Simulation summary

According to optB88-vdW//r²SCAN+rVV10, a full inhibitor layer of methanesulfonic acid (bound by MeSO3H + OH* → CH3SO3* + H2O) on amorphous SiO2 with 4.1 OH per nm² (1.45 nm² cell, 3.4 molecules per nm²) (remark: r2SCAN+rVV10 missed its lab check on layers' densities and losses; one patch of a glass that a learned potential made; the slab has a lower form) has a mean energy of reaction per molecule of -0.28 eV and an adsorption reaction energy of the weakest-bound molecule in the layer (negative = exothermic) of -0.23 eV.
According to optB88-vdW//r²SCAN+rVV10, a full inhibitor layer of butylsilane (bound by SiH3(nBu) → SiC4H10* + H2) on bare Ru(0001) (1.57 nm² cell, 6.3 molecules per nm²) (remark: r2SCAN+rVV10 missed its lab check on layers' densities and losses; some protons have moved) has a mean energy of reaction per molecule of -2.07 eV and an adsorption reaction energy of the weakest-bound molecule in the layer (negative = exothermic) of -1.46 eV.